r2SCAN+U run on Mo2BiF11 (#72) (remark: has imaginary modes; without LO-TO splitting) finished: highest Γ-point phonon frequency = 654 cm^-1
r2SCAN+rVV10 run on Hg5SeS4 (#156) (remark: without LO-TO splitting) finished: highest Γ-point phonon frequency = 285 cm^-1
r2SCAN run on Au3K3Rb4O2 (#71) (remark: without LO-TO splitting) finished: highest Γ-point phonon frequency = 294 cm^-1
r2SCAN run on Ca5As4P4 (#12) (remark: without LO-TO splitting) finished: highest Γ-point phonon frequency = 461 cm^-1
r2SCAN+rVV10 run on α-SnPbF4 (remark: has imaginary modes; without LO-TO splitting) finished: highest Γ-point phonon frequency = 438 cm^-1
r2SCAN run on SnAl2O5 (#63) (remark: without LO-TO splitting) finished: highest Γ-point phonon frequency = 880 cm^-1
r2SCAN+rVV10 run on RuZrI6 (#157) (remark: without LO-TO splitting) finished: highest Γ-point phonon frequency = 206 cm^-1
r2SCAN+rVV10 run on SnBa4P4 (#137) (remark: without LO-TO splitting) finished: highest Γ-point phonon frequency = 316 cm^-1
r2SCAN+U run on FeY3O6 (#36) (remark: without LO-TO splitting) finished: highest Γ-point phonon frequency = 668 cm^-1
r2SCAN run on cubic Zr2C (remark: without LO-TO splitting) finished: highest Γ-point phonon frequency = 609 cm^-1
r2SCAN+rVV10 run on TlH3S (#26) (remark: without LO-TO splitting) finished: highest Γ-point phonon frequency = 4316 cm^-1
r2SCAN run on NbRbF6 (#148) (remark: without LO-TO splitting) finished: highest Γ-point phonon frequency = 669 cm^-1
r2SCAN+U run on Ga2NiTeO6 (#15) (remark: without LO-TO splitting) finished: highest Γ-point phonon frequency = 776 cm^-1
r2SCAN run on Ag3YF6 (#167) (remark: has imaginary modes; without LO-TO splitting) finished: highest Γ-point phonon frequency = 489 cm^-1
r2SCAN+U run on VNbAlO6 (#102) (remark: has imaginary modes; without LO-TO splitting) finished: highest Γ-point phonon frequency = 849 cm^-1
r2SCAN run on Na2Al2Si3O10·2H2O (#43) (remark: without LO-TO splitting) finished: highest Γ-point phonon frequency = 3705 cm^-1
r2SCAN run on ZnCu2Ni (#123) (remark: without LO-TO splitting) finished: highest Γ-point phonon frequency = 261 cm^-1
r2SCAN run on ZrBiSbO6 (#163) (remark: without LO-TO splitting) finished: highest Γ-point phonon frequency = 660 cm^-1
r2SCAN+U run on MnGeF6 (#225) (remark: has imaginary modes; without LO-TO splitting) finished: highest Γ-point phonon frequency = 670 cm^-1
r2SCAN run on RhMnAs (#189) (remark: without LO-TO splitting) finished: highest Γ-point phonon frequency = 258 cm^-1
r2SCAN run on Ruddlesden-Popper Al2La2SrO7 (#139) (remark: without LO-TO splitting) finished: highest Γ-point phonon frequency = 759 cm^-1
r2SCAN+rVV10 run on ThTe2I2 (#12) (remark: without LO-TO splitting) finished: highest Γ-point phonon frequency = 205 cm^-1
r2SCAN run on AuAg5F6 (#12) (remark: has imaginary modes; without LO-TO splitting) finished: highest Γ-point phonon frequency = 484 cm^-1
r2SCAN run on Sr2BiMnS5 (Cmc21) (remark: without LO-TO splitting) finished: highest Γ-point phonon frequency = 367 cm^-1